formula, space group, system, method, remark, result
Ru2V3W, Cmmm, "(010) face, d_slab = 19.1 Å", r2SCAN, -, electronic DOS in a window of about ±0.2 eV centered on the Fermi energy 0.725 states/eV per atom
Ba4I4Te, C2/m, "(001) face, d_slab = 10.3 Å", r2SCAN, -, electronic DOS in a window of about ±0.2 eV centered on the Fermi energy 0.440 states/eV per atom
Hf3Pd5, P4/mmm, -, PBEsol, -, electronic DOS in a window of about ±0.2 eV centered on the Fermi energy 0.492 states/eV per atom; G_H 56.72 GPa; Hill Young's modulus E_H 153.7 GPa; C11 220.8 GPa; C12 177.0 GPa; C13 126.8 GPa
PdTe2Zr6, P-62m, "(10-10) face, d_slab = 20.0 Å", HISS, -, electronic DOS in a window of about ±0.2 eV centered on the Fermi energy 0.616 states/eV per atom
As2GaY6, P-62m, "(10-10) face, d_slab = 6.8 Å", HSE06, -, electronic DOS in a window of about ±0.2 eV centered on the Fermi energy 0.718 states/eV per atom
TiNiP, Pnma, "(001) surface, 3.4 Å film", r2SCAN, -, electronic DOS in a window of about ±0.2 eV centered on the Fermi energy 1.134 states/eV per atom
HfMoSe8Sn2, C2/m, "freestanding sheet, number of layers: 2", r2SCAN+rVV10, not the ground state, electronic DOS in a window of about ±0.2 eV centered on the Fermi energy 0.315 states/eV per atom; degree of spin polarisation around E_F 61.09 %; highest spin magnetic moment among all atomic sites 1.576 μ_B
Sc6FeSe2, P-62m, "(10-10) surface, 6.3 Å film", r2SCAN, -, electronic DOS in a window of about ±0.2 eV centered on the Fermi energy 0.970 states/eV per atom